DFT results

With PBEsol on HSE06 geometries, we obtain for Al on B's site next to Be on B's site in h-BN (P63/mmc) (at the measured lattice, charge +1, spin 1, about C1 symmetry, nucleus: N with 2 B at 1.42 to 1.44 Å and 1 Al at 1.78 Å, 2.83 Å from the atom with the most spin) an isotropic hyperfine parameter A_iso of ¹⁴N of 1.49 MHz, a ¹⁴N anisotropic hyperfine constant b (A∥ = a + 2b) of 4.10 MHz, a ¹⁴N quadrupole coupling constant e²qQ/h of -1.77 MHz and a N↑ − N↓ in the atom's Voronoi cell of 0.167 electrons.

Calculations on Al-site Os (Os_Al) in AlN (charge 0, spin 1/2, about Cs symmetry, nucleus: N with 3 Al at 1.86 to 1.88 Å and 1 Os at 2.00 Å, 2.0 Å from the atom with the most spin) with r2SCAN on HSE06 geometries (remark: in a test radical the isotropic part was over 25% off the all-electron value) yield an isotropic hyperfine parameter A_iso of ¹⁴N of 4.09 MHz and a ¹⁴N anisotropic hyperfine constant b (A∥ = a + 2b) of 3.61 MHz.

With HSE06, we obtain for the Hf-Si pair (Hf_Si–Si_N) in β-N4Si3 (charge 0, spin 1/2, on the N site with 3 Si at a mean 1.74 Å, about C1 symmetry, nucleus: N with 4 Si at 1.80 to 2.03 Å, 2.03 Å from the atom with the most spin) an isotropic hyperfine parameter A_iso of ¹⁴N of 2.65 MHz, a ¹⁴N anisotropic hyperfine constant b (A∥ = a + 2b) of 2.47 MHz, a ¹⁴N quadrupole coupling constant e²qQ/h of -1.26 MHz, a quadrupole asymmetry parameter of 0.80, a N↑ − N↓ in the atom's Voronoi cell of 0.038 electrons and a s-projected spin magnetization within the atom's PAW sphere of 0.001 electrons.

With PBEsol on HSE06 geometries, we obtain for Sn on Ga's site next to interstitial H in wurtzite GaN (P63mc) (charge +1, spin 1/2, about Cs symmetry, nucleus: N with 3 Ga at 1.95 to 1.96 Å and 1 Sn at 2.07 Å, 2.07 Å from the atom with the most spin, mean of 2 alike) (remark: this charge is never the stable one) an isotropic hyperfine parameter A_iso of ¹⁴N of 26.1 MHz, a ¹⁴N anisotropic hyperfine constant b (A∥ = a + 2b) of 4.85 MHz, a ¹⁴N quadrupole coupling constant e²qQ/h of 0.55 MHz and a N↑ − N↓ in the atom's Voronoi cell of 0.099 electrons.